Simulation summary

According to r2SCAN meta-GGA, Sc2Rh3Sn in P-3m1 has a ratio of absorption cross-section to particle volume for a small sphere suspended in water at wavelengths of 400 to 700 nm of 16 μm²/μm³ and a ratio of absorption cross-section to particle volume for a small sphere suspended in water at wavelengths of 700 to 1350 nm of 6.0 μm²/μm³. Experiment gives Mg2C3 (Pnnm) a formation enthalpy of 79.5 kJ/mol, or 0.165 eV/atom (298 K). At the r2SCAN meta-GGA level, magnesium sesquicarbide in #12 shows a ΔHf of 0.1 eV/atom. At the r2SCAN meta-GGA level, Zr4InC2P in #187 shows an electric field gradient Vzz at In of -26.8 ×10²¹ V/m², an In-site field-gradient asymmetry parameter of 0.00, a magnitude of e²qQ/h at the In site of 499 MHz, a highest In NQR frequency of 83.2 MHz, an electric field gradient Vzz at C of 0.23 ×10²¹ V/m² and a C-site field-gradient asymmetry parameter of 0.00. According to r2SCAN+rVV10, NaHgBrF2 in #11 has a mean Bader basin volume V_Bader of Na of 8.9 Å^3, a mean Bader basin volume V_Bader of Hg of 20.4 Å^3, a mean Bader basin volume V_Bader of Br of 37.4 Å^3 and a mean Bader basin volume V_Bader of F of 14.8 Å^3. According to r2SCAN+rVV10, Cs3Ge2Br7 in #139 has a dNN(Ge–Br) of 2.74 angstrom and a dNN(Cs–Br) of 3.58 angstrom. According to r2SCAN+rVV10, C8H16Au2N8Ni in C2/m has a second-order elastic constant C11 of 82.0 GPa, a second-order elastic constant C12 of 10.0 GPa, a second-order elastic constant C13 of 6.1 GPa, a second-order elastic constant C22 of 32.9 GPa, a second-order elastic constant C23 of 9.4 GPa and a second-order elastic constant C33 of 13.6 GPa. At the r2SCAN+rVV10 level, MoTe4Br in P-1 shows a bulk modulus of 24 GPa. According to r2SCAN+U+rVV10 shifted to the HSE06 gap, Co(O2)F2 in #13 has a n∞ of 1.48, an optical dielectric constant of 2.19, a refractive index at 589 nm of 1.50, a double refraction at long wavelengths of 0.090, a birefringence Δn at 589 nm of 0.088 and an Abbe number of 42. According to r2SCAN+rVV10, In5Bi6 in #71 has a ratio of absorption cross-section to particle volume for a small sphere suspended in water at wavelengths of 400 to 700 nm of 8.0 μm²/μm³ and a ratio of absorption cross-section to particle volume for a small sphere suspended in water at wavelengths of 700 to 1350 nm of 2.3 μm²/μm³. At the r2SCAN meta-GGA level, Sc2MgAg in #123 shows a real part ε1 of the complex permittivity for 633 nm light of -3.0 and an Im(ε) at 633 nm of 14. According to r2SCAN meta-GGA, Sr3Cu2Si4 in #12 has a second-order elastic constant C11 of 109 GPa, a second-order elastic constant C12 of 36.2 GPa, a second-order elastic constant C13 of 39.9 GPa, a second-order elastic constant C22 of 135 GPa, a second-order elastic constant C23 of 40.9 GPa and a second-order elastic constant C33 of 120 GPa. At the r2SCAN+rVV10 shifted to the HSE06 gap level, C8H12N2O4 in #2 shows an index of refraction at 589 nm along a principal axis tilted 45° from a of 1.60, a real part of the refractive index at 589 nm with the electric field 41° off the b axis of 1.63 and a refractive index at 589 nm for light polarized in a second direction, also 45° from a of 1.70. At the r2SCAN+rVV10 level, K2AgP in #63 shows a mean Bader basin volume V_Bader of K of 22.2 Å^3, a mean Bader basin volume V_Bader of Ag of 28.8 Å^3 and a mean Bader basin volume V_Bader of P of 36.6 Å^3. At the r2SCAN+rVV10 level, ordered HgSe0.5S0.5 in #122 shows a 5d-projected local density of states at the Fermi level per eV per mercury atom of 0.001, a 4p-projected local density of states at the Fermi level per eV per selenium atom of 0.010 and a 3p-projected local density of states at the Fermi level per eV per sulfur atom of 0.008. According to r2SCAN meta-GGA, Cr2AsN in #59 has a dNN(Cr–N) of 2.05 angstrom and a dNN(Cr–As) of 2.51 angstrom. According to r2SCAN meta-GGA, Li2CePN in #140 has an in-plane electron effective mass m*ab of 0.48 m₀ and an electron effective mass me* along the c direction of 11 m₀.